{"compound": "α-cristobalite SiO2(101) surface with 4.9 single silanol groups per nm²", "system": "Si atom (in Cl5Si2; bonded to 2 Cl and Si, and to O of the surface) of the adsorbed product of the step O-H* + Si2Cl6 → O-Si(SiCl3)Cl2* + HCl (SiCl3 = trichlorosilyl), coverage = 0.61/nm2", "method": "r2SCAN ΔSCF on r2SCAN+rVV10 geometries", "remark": "not checked against measurements; the product may have lower forms", "Si 2p3/2 binding energy shift relative to Si bonded to 3 Cl and Si in gas-phase Si2Cl6 [eV]": -0.53, "initial-state contribution to the Si 2p3/2 core-level shift relative to Si bonded to 3 Cl and Si in gas-phase Si2Cl6 [eV]": -0.10, "Si 2p3/2 final-state shift vs. Si with 3 Cl and one Si as nearest neighbors in Si2Cl6 vapor [eV]": -0.43}
{"compound": "Chevrel-type CdMo6Se8", "system": "after r2SCAN structural relaxation", "method": "r2SCAN with spin–orbit coupling + Boltzmann transport with a constant mean free path", "remark": "the same calculation in r2SCAN missed its lab check", "ordinary Hall coefficient for B ∥ a and ω_cτ ≪ 1 at 295 K (R_H < 0 for electrons) [×10⁻¹⁰ m³/C]": 10.8, "ordinary Hall resistivity per unit field ρ_H/B at 295 K for weak B along c (negative for electron-like conduction) [×10⁻¹⁰ m³/C]": 8.25, "orientationally averaged weak-field ordinary Hall coefficient at 295 K [×10⁻¹⁰ m³/C]": 9.93}
{"compound": "rhombohedral KCu4As2 (potassium copper arsenide)", "space_group": "No. 166", "system": "after r2SCAN structural relaxation", "method": "PBEsol", "specific Sharvin conductance, (0001) plane [×10¹⁵ S/m²]": 0.0398, "specific Sharvin conductance, (10-10) plane [×10¹⁵ S/m²]": 0.477, "specific Sharvin conductance, (11-20) plane [×10¹⁵ S/m²]": 0.456, "specific Sharvin conductance, (10-11) plane [×10¹⁵ S/m²]": 0.472}
{"compound": "Si(001)-(2×1):H with one C atom at the nearest non-bonded equivalent top-layer site to the reaction site", "system": "reaction H* + H* → H2(g) (recombinative desorption) at neighbouring atoms of two dimers in one row (Si-H and Si-H), A = 2.36 nm² per surface cell", "method": "transition-state theory on HSE06-D3(BJ)//r2SCAN+rVV10", "remark": "r2SCAN+rVV10 missed its lab check on barriers", "log10 of the rate constant in s⁻¹ at 400 °C": -3.2, "log10 of the rate constant in s⁻¹ at 600 °C": 0.8, "log10 of the rate constant in s⁻¹ at 800 °C": 3.2, "log10 of the rate constant in s⁻¹ at 1000 °C": 4.9}